Computed values

Q: What does HISS give for a regular Si-O bond near the interface of monoclinic HfO₂(001) on amorphous SiO₂ (0.6 Å into the amorphous SiO2 from interface 1, total charge 0, reaction: Si-O + HCl → Si-Cl + H-O) (remark: one path at one site in one model; the bonds that change differ from those named; an end point may not be fully relaxed; not checked against measurements)?
A: The relative energy of the initial state (zero: separated neutral site and HCl gas molecule) is 0.09 eV, the transition-state energy, E_TS, with the bare neutral site and HCl in the gas phase as the energy zero is 2.39 eV and the relative energy of the final state (zero: separated neutral site and HCl gas molecule) is 1.55 eV.